Computed values

Crystal & Space group & Functional & Absorption threshold for vertical transitions at α = 1 μm⁻¹ [eV] & Calculated absorption onset relative to the band gap [eV] & Absorption threshold for vertical transitions at α = 10 μm⁻¹ [eV] & α$_{direct}$ at λ = 589 nm [per μm] & Theoretical maximum power conversion efficiency of a 0.5 μm thick solar cell from direct absorption [%] \\
\hline
Ca$_{11}$Al$_{14}$O$_{32}$ & C2 & r²SCAN shifted to the HSE06 gap & 5.58 & 0.68 & 6.37 & 0.00 & 0.0 \\
CsCu$_2$ICl$_2$ & P2$_1$/m & r²SCAN+rVV10 shifted to the HSE06 gap & 4.00 & 0.41 & 4.60 & 0.00 & 0.3 \\